Simulation summary

According to HSE06, Co4PdNi(010) in Amm2, No. 38 (7.6 Å thick film) has an electronic DOS in a window of about ±0.2 eV centered on the Fermi energy of 0.242 states/eV per atom, a spin polarization ratio near the Fermi energy of 1.34 % and a maximum spin magnetic moment on a single atom of 2.293 μ_B. According to optB88-vdW, a (100) film of TiPd (about 11 Å thick, with Pt for the outermost Pd) has an electronic DOS in a window of about ±0.2 eV centered on the Fermi energy of 1.215 states/eV per atom. At the rev-vdW-DF2 level, Ni2InSn2(100) in Pmmn, No. 59 (8.8 Å thick film) shows an electronic DOS in a window of about ±0.2 eV centered on the Fermi energy of 0.458 states/eV per atom. According to HSE06, Ti5In(10-10) in P-62m, No. 189 (4.4 Å thick film) has an electronic DOS in a window of about ±0.2 eV centered on the Fermi energy of 1.368 states/eV per atom. According to optB88-vdW, BaRh4Sn6(001) in I-42m, No. 121 (9.6 Å thick film) has an electronic DOS in a window of about ±0.2 eV centered on the Fermi energy of 0.576 states/eV per atom. At the HSE06 level, Pd6Cu2Ge(10-10) in P-62m, No. 189 (18.8 Å thick film) shows an electronic DOS in a window of about ±0.2 eV centered on the Fermi energy of 0.281 states/eV per atom. At the LDA level, the (001) surface of TiNi2Cu in Pmmn (4.4 Å film) shows an electronic DOS in a window of about ±0.2 eV centered on the Fermi energy of 0.829 states/eV per atom. According to PBEsol, Pd8CuIn2(100) in C2/m, No. 12 (20.0 Å thick film) has an electronic DOS in a window of about ±0.2 eV centered on the Fermi energy of 0.594 states/eV per atom. At the r²SCAN+SOC level, Y5RuCu4 in P4/mmm, No. 123 shows an electronic DOS in a window of about ±0.2 eV centered on the Fermi energy of 0.603 states/eV per atom. At the PBEsol level, SrCa4Mg(101) in P4/mmm, No. 123 (11.6 Å thick film) shows an electronic DOS in a window of about ±0.2 eV centered on the Fermi energy of 1.212 states/eV per atom. According to r²SCAN, the (100) surface of MnPdP in P4/nmm (7.3 Å film) (remark: doubtful) has an electronic DOS in a window of about ±0.2 eV centered on the Fermi energy of 0.433 states/eV per atom. At the HSE06 level, the (110) surface of Ca5Ag in P4/mmm (5.3 Å film) shows an electronic DOS in a window of about ±0.2 eV centered on the Fermi energy of 0.771 states/eV per atom. According to PBEsol, CaIn2(11-20) in P63/mmc, No. 194 (7.3 Å thick film) (remark: doubtful: the cells may differ in a second way, such as a distortion that only some of them made, so their differences needn't come from the stated change) has an electronic DOS in a window of about ±0.2 eV centered on the Fermi energy of 0.612 states/eV per atom. According to mBEEF, a 2D sheet of RhSb3S8 in R-3m, No. 166 (2-layer) has an electronic DOS in a window of about ±0.2 eV centered on the Fermi energy of 0.485 states/eV per atom. According to v2-sregTM, the (111) surface of Zr3Sn in Pm-3m (10.2 Å film) has an electronic DOS in a window of about ±0.2 eV centered on the Fermi energy of 1.166 states/eV per atom. At the r²SCAN level, the (010) surface of AgCuNiSn in P21/m (4.3 Å film) shows an electronic DOS in a window of about ±0.2 eV centered on the Fermi energy of 0.606 states/eV per atom. At the rVV10 level, a 2D sheet of Nb5Se2 in I4/mmm, No. 139 (1 layer thick) shows an electronic DOS in a window of about ±0.2 eV centered on the Fermi energy of 0.827 states/eV per atom. At the vdW-DF-C09 level, Pd2Au3CuSn6(110) in C2/m, No. 12 (8.2 Å thick film) shows an electronic DOS in a window of about ±0.2 eV centered on the Fermi energy of 0.470 states/eV per atom. At the HISS level, a film with its surfaces parallel to the (110) planes of La8PtAu2 (slab thickness of about 10 Å, indexed in the ordered cell, La atoms nearest the surface replaced with Y) shows an electronic DOS in a window of about ±0.2 eV centered on the Fermi energy of 0.933 states/eV per atom. According to LDA, BiTeS2O(101) in P4/nmm, No. 129 (11.3 Å thick film) (remark: doubtful) has an electronic DOS in a window of about ±0.2 eV centered on the Fermi energy of 0.232 states/eV per atom. At the SOGGA level, a (0001) film of Ni2Sn3 (about 11 Å thick, with Co for the outermost Ni) shows an electronic DOS in a window of about ±0.2 eV centered on the Fermi energy of 0.861 states/eV per atom, a spin polarization ratio near the Fermi energy of -29.39 % and a maximum spin magnetic moment on a single atom of 1.188 μ_B. At the LDA level, Sc4Ir2Rh in R-3m, No. 166 shows an electronic DOS in a window of about ±0.2 eV centered on the Fermi energy of 0.555 states/eV per atom. At the optB88-vdW level, a film with its surfaces parallel to the (110) planes of CaMgYZn (≈10 Å thick, Ca → Li substitution at the outermost Ca sites) shows an electronic DOS in a window of about ±0.2 eV centered on the Fermi energy of 0.819 states/eV per atom. At the r²SCAN level, FeRh2Ge(100) in I4/mmm, No. 139 (7.9 Å thick film) shows an electronic DOS in a window of about ±0.2 eV centered on the Fermi energy of 0.654 states/eV per atom, a spin polarization ratio near the Fermi energy of -32.48 % and a maximum spin magnetic moment on a single atom of 3.524 μ_B.